DFT results

Calculations on *CH2CH + *O → *CH2C + *OH on Ru(0001) with r2SCAN+rVV10//rev-vdW-DF2 (remark: not checked against measurements) yield a ΔE of reaction with adsorbates at infinite separation of 0.24 eV.
Calculations on the gas-phase reaction Sr(EtCp)2 → Sr(EtCp) + EtCp with a collision-limit estimate on ωB97M-V//PBE0-D3(BJ) (remark: not checked against measurements) yield an upper-limit estimate of log10(k∞ / s⁻¹) at T = 200 °C of -21.8, an upper-limit estimate of log10(k∞ / s⁻¹) at T = 300 °C of -14.5 and an upper-limit estimate of log10(k∞ / s⁻¹) at T = 400 °C of -9.3.
With r2SCAN+rVV10, we obtain for the reaction [C5H9O2]* + MoCl5 → Cl* + [C5H9O2]MoCl4 at a full inhibitor layer of pivalic acid (bound by tBuCOOH + OH* → C5H9O2* + H2O; 2.8 per nm²), less one molecule per cell, on a-SiO2 slab with 4.1 surface OH per nm² (1.45 nm² cell) (remark: an unconfirmed saddle; one patch of a glass that a learned potential made; the slab has a lower form) a r‡(Mo–O) for the reacting atoms of 2.60 Å, a r‡(Cl–Si) for the reacting atoms of 3.34 Å, a r‡(Mo–Cl) for the reacting atoms of 2.33 Å and a r‡(O–Si) for the reacting atoms of 1.69 Å.
With r²SCAN, we obtain for a native nitrogen interstitial (N(i)) in β-trisilicon tetranitride (net spin 1 μB at charge 0 and 0 μB at charge -1, in a metastable form at charge 0) (remark: such energies were too low in their lab check) an Eem^vert (e⁻ capture, initial q = 0) of 2.22 eV and a vertical photoionization energy for hole emission from charge state 0 of 2.77 eV.
With r²SCAN, we obtain for Cu on Ti's site in Al3Ti (space group I4/mmm) (D022 structure) (remark: not checked against measurements) a formation energy above that of the most favorable Cu site, at the Al-rich extreme where the formation energy of a native defect falls to zero of 0.00 eV, a formation energy above that of the most favorable Cu site, at the Ti-rich extreme where the formation energy of a native defect falls to zero of 1.58 eV and a formation energy relative to the most stable Cu site, at the midpoint of the chemical potential range of 0.25 eV.
Calculations on a beryllium-for-indium substitution (Be(In)) in monoclinic ordered In0.125Al0.875N (space group #8) (an ordered alloy) with HSE (remark: the host's gap may be too narrow; not checked against measurements) yield an acceptor ionization energy (0/−1) of 1.03 eV and a transition level ε(0/−1) measured down from the CBM of 3.52 eV.
With PBE0-D3(BJ), we obtain for the gas-phase reaction LaBr → La + Br (remark: a ground state's spin is unsure) a La-L bond length in the reactant (L = leaving ligand, bound through Br) of 2.670 Å, a total Wiberg-Mayer bond index to the leaving ligand of 1.24, a relaxed force constant of the cleaved bond, before cleavage of 152 N/m, a q_Bader(leaving ligand) in the reactant of -0.68 e and a ΔE_elec for dissociation into unrelaxed fragments of 460 kJ/mol.
With PBE0-D3(BJ), we obtain for the gas-phase reaction InH2(NHMe) → InH3 + HN=CH2 an imaginary frequency of the transition state (absolute value) of 708 cm⁻¹, a r‡(C···H), breaking of 1.720 Å, a r‡(In···N), breaking of 2.297 Å and an internuclear distance of the partially formed In-H bond in the activated complex of 1.880 Å.
With r2SCAN+rVV10, we obtain for Ga/Nb co-substituted HfO2 (monoclinic, P21/c) with cation fractions of 12.5% and 12.5%, respectively (stress-free, one quasi-random Hf24Ga4Nb4O64 cell) (remark: not checked against measurements) an energy difference from the polar Pca2_1 phase, E − E(Pca2_1) of -45.6 meV per formula unit.
Calculations on an O atom (bonded to 2 In, 1 Ga and 1 Zn; 2.77 Å from the defect) at an O vacancy holding one H (charge +1; as H on metal; the missing O was bonded to 2 In and 1 Zn; nearest metals In at 1.7 Å, In at 2.4 Å, Ga at 3.1 Å, Zn at 3.3 Å and In at 3.6 Å) in amorphous InGaZnO4 of low density (4.75 g/cm³) with LAK on r2SCAN geometries (remark: such values missed their lab check; a learned potential made the glass) yield a ¹⁷O NMR quadrupolar coupling parameter C_Q of 2.83 MHz.
With a collision-limit estimate on r2SCAN-D4//PBE0-D3(BJ), we obtain for the gas-phase reaction CI → C + I (remark: not checked against measurements) an upper-limit estimate of log10(k∞ / s⁻¹) at T = 200 °C of -16.0, an upper-limit estimate of log10(k∞ / s⁻¹) at T = 300 °C of -10.5 and an upper-limit estimate of log10(k∞ / s⁻¹) at T = 400 °C of -6.7.
With r2SCAN+rVV10, we obtain for the reaction HfH3* + Cl* → Hf vacancy + HfH3Cl(g) at a top Hf atom (originally bonded to 4 O and 3 Cl) on chlorinated monoclinic HfO2(-111), with 9.2 Cl per nm² (1.31 nm² cell) (remark: not checked against measurements; includes the strain of a crowded layer; may include a rearrangement of the surface) a desorption energy of the volatile etch product of 5.68 eV.